r2SCAN predicts that rhombohedral ZrCaN2 in R-3m has a lowest optical phonon at the zone centre (negative if imaginary) of 132.5 cm⁻¹.